DFT results

Calculations on a neutral Au vacancy in ScAu4Zn3 in P4/mmm (32-atom cell) with DFT (PBEsol) yield a density of states within about 0.4 eV of the Fermi energy of 0.375 states/eV per atom. Calculations on a Na dopant on a Ca site (Na_Ca) (16-fold site) in Ca3PdZn8 in C2/m (1 of 9 replaced) with hybrid DFT (HSE06) yield a density of states within about 0.4 eV of the Fermi energy of 0.350 states/eV per atom. With DFT (PBEsol), we obtain for a neutral Ge vacancy (4-fold site) in Ba2Zn4InGe3 in P-4m2 (30-atom cell) a density of states within about 0.4 eV of the Fermi energy of 0.312 states/eV per atom. Calculations on Ni2PO5 in Fddd with DFT-LDA yield a density of states within about 0.4 eV of the Fermi energy of 0.313 states/eV per atom and a max. atomic spin moment ms of 1.149 μ_B. Calculations on a Bi dopant on a Te site (Bi_Te) (site 3 of 3) in 1T'-TaTe2 (1 of 18 replaced) with rev-vdW-DF2 yield a density of states within about 0.4 eV of the Fermi energy of 0.449 states/eV per atom. With hybrid DFT (HSE06), we obtain for a neutral missing Ti atom (v_Ti) in Hf2Ti2C3N in R-3m (simulation box of 32 atoms) a density of states within about 0.4 eV of the Fermi energy of 0.146 states/eV per atom. Calculations on Y4CNSe2 in P2/m with r²SCAN+D3(BJ) yield a density of states within about 0.4 eV of the Fermi energy of 0.247 states/eV per atom. With DFT-LDA, we obtain for In6Al2N5P3 in P1 a density of states within about 0.4 eV of the Fermi energy of 0.039 states/eV per atom. With DFT (r2SCAN), we obtain for an Ag dopant on an Au site (Ag_Au) in Ni2AuIn in P4/mmm (1 of 8 replaced) (remark: doubtful: the average over energy may be far from the value at the Fermi level itself, and can even change the other way) a density of states within about 0.4 eV of the Fermi energy of 0.543 states/eV per atom. Calculations on Ge2Si5C5Sn2 in R3m with hybrid DFT (HSE06) yield a density of states within about 0.4 eV of the Fermi energy of 0.105 states/eV per atom. Calculations on a neutral missing Al atom (v_Al) in RuCu3Al8 in Pm-3m (simulation box of 24 atoms) with DFT (r2SCAN) yield a density of states within about 0.4 eV of the Fermi energy of 0.401 states/eV per atom. Calculations on a Sc dopant on a U site (Sc_U) in UReB3 in P6_3/mmc (1 of 12 replaced) with HSE03 (remark: doubtful) yield a density of states within about 0.4 eV of the Fermi energy of 0.363 states/eV per atom. With r²SCAN+rVV10, we obtain for Mn substituting for Ti in Ti3Sn in Pm-3m (1 in 24) (remark: doubtful: the cells may be in different spin or electronic states, so their differences needn't come from the stated change) a density of states within about 0.4 eV of the Fermi energy of 1.013 states/eV per atom, a spin polarization around the Fermi energy of 0.20 % and a net spin magnetic moment per cell of 2.229 μ_B. Calculations on Sr3YZn4 in P4/mmm with DFT (PBEsol) yield a density of states within about 0.4 eV of the Fermi energy of 0.680 states/eV per atom. With DFT (r2SCAN), we obtain for Hf5ZrSn2Ge in Amm2 a density of states within about 0.4 eV of the Fermi energy of 0.413 states/eV per atom and a mixing energy relative to Hf6Sn2Ge and Zr6Sn2Ge in the P-62m structure of 15.55 meV atom⁻¹. With hybrid DFT (HSE06), we obtain for a neutral missing N atom (v_N) (next to 3 Mo and 3 Nb) in Nb3MoN4 in P-6m2 (simulation box of 32 atoms) a density of states within about 0.4 eV of the Fermi energy of 0.238 states/eV per atom. With HSEsol, we obtain for a neutral missing Ga atom (Va_Ga) in V3GaC2 in P6_3/mmc (simulation box of 48 atoms) a density of states within about 0.4 eV of the Fermi energy of 0.396 states/eV per atom. Calculations on Ti5Si3 in I4/mcm with DFT (PBEsol) yield a density of states within about 0.4 eV of the Fermi energy of 1.020 states/eV per atom. Calculations on a Sb dopant on a Bi site (Sb_Bi) in Sr2Ti2Bi2OF2 in Fmmm (1 of 8 replaced) with hybrid DFT (HSE06) (remark: doubtful: the cells may differ in a second way, such as a distortion that only some of them made, so their differences needn't come from the stated change) yield a density of states within about 0.4 eV of the Fermi energy of 0.075 states/eV per atom. Calculations on a Ga dopant on a Ni site (Ga_Ni) in PdNiGe in P4/nmm (with 25% gallium) with DFT (r2SCAN) yield a density of states within about 0.4 eV of the Fermi energy of 0.521 states/eV per atom. Calculations on ordered TaSnS3.5Se0.5 in P3m1 with optB88-vdW yield a density of states within about 0.4 eV of the Fermi energy of 0.307 states/eV per atom. Calculations on a Pd dopant on a Fe site (Pd_Fe) in L12 Fe3Ga (1 of 24 replaced) with mBEEF yield a density of states within about 0.4 eV of the Fermi energy of 0.452 states/eV per atom, a spin polarization around the Fermi energy of -49.37 %, a net spin magnetic moment per cell of 56.04 μ_B and a max. atomic spin moment ms of 2.572 μ_B. Calculations on an In dopant on a Sn site (In_Sn) in La3Ir2PtSn3 in P31m (1 of 9 replaced) with DFT (PBEsol) yield a density of states within about 0.4 eV of the Fermi energy of 0.517 states/eV per atom. Calculations on a neutral Ga-on-La antisite in LaZr2Ga2 in I4/mmm (25-atom cell) with DFT (PBEsol) yield a density of states within about 0.4 eV of the Fermi energy of 1.087 states/eV per atom.